First-principles data

- tetragonal Ag$_{3}$Cu$_{4}$ [I4mm, #107], Zn-for-Cu substitution ($\mathrm{Zn_{Cu}}$) (site 2 of 4), with 12.5% zinc: r²SCAN unit cell dimension a 2.827 angstrom, c-axis length 24.80 angstrom, ⟨d$_{NN}$⟩ (dopant site, 13-fold coordination) 2.710 angstrom, ΔV$_{atom}$/V$_{atom}$ 1.062 %